Computed values

r2SCAN gives Ru substituting for Si in diamond cubic Si (space group Fd-3m) (1 in 54) (remark: doubtful) a substitution energy of 1.03 eV.

PBEsol gives an As<sub>Se</sub> center in ordered Mg<sub>0.5</sub>Zn<sub>0.5</sub>Se<sub>0.25</sub>Te<sub>0.75</sub> (space group Pm) (on 1 of 4 sublattice sites) a substitution energy of 1.87 eV.

LDA gives a Cd<sub>Mg</sub> center (14-fold site) in Mg<sub>3</sub>La<sub>4</sub>Ge (space group P4/mmm) (on 1 of 12 sublattice sites) (remark: doubtful: it includes the strain energy of another functional's geometry) a substitution energy of -0.47 eV.

HSE06 gives W substituting for Sn in Cu2ZnSnS4 (space group I-42m) (1 in 5) a substitution energy of 1.28 eV.

PBEsol predicts that Al substituting for Bi in rhombohedral Bi (1 in 32) (remark: doubtful) has a substitution energy of 0.82 eV.

PBEsol predicts that a Mg<sub>Sn</sub> center in Pd<sub>5</sub>SnGe (space group P4/mmm) (on 1 of 4 sublattice sites) has a substitution energy of 0.06 eV.

PBEsol predicts that a Cl<sub>Br</sub> center (next to 6 K) in CsK<sub>2</sub>Br<sub>3</sub> (space group P-3m1) (on 1 of 12 sublattice sites) has a substitution energy of -0.23 eV.

HSE06 gives In substituting for Mg in MgPt2Al (space group I4/mmm) (1 in 8) a substitution energy of 1.46 eV.

r2SCAN-L gives W substituting for Nb in Zr3NbC2N2 (space group R-3m) (1 in 4) (remark: doubtful: it includes the strain energy of another functional's geometry) a substitution energy of 1.48 eV.

r2SCAN+SOC gives a Sr<sub>Ba</sub> center in BaCaZnSe<sub>3</sub> (space group Cmcm) (on 1 of 6 sublattice sites) (remark: doubtful: it includes the strain energy of another functional's geometry) a substitution energy of 0.37 eV.

PBEsol gives an Ag<sub>Au</sub> center (4-fold site) in BaAu<sub>3</sub>Ge (space group C2/m) (on 1 of 18 sublattice sites) a substitution energy of 0.25 eV.

HSE06 gives an Ag<sub>Ir</sub> center (next to 12 Ir) in MoIr<sub>7</sub> (space group Fm-3m) (on 1 of 28 sublattice sites) (remark: doubtful: it includes the strain energy of another functional's geometry) a substitution energy of 1.62 eV.